Q: What does r²SCAN give for ordered CaC2N2Se1.5S0.5 (P1) (remark: doubtful: the cell and its end members may not have kept one structure)?
A: The ΔE_mix vs. C2/c CaC2N2S2 and C2/c CaC2N2Se2 is 1.712 meV per atom.